O1-NiO2 [P-3m1, no. 164] was studied in r2SCAN+rVV10, where its calculated direct gap Eg,dir equals 1.345 eV.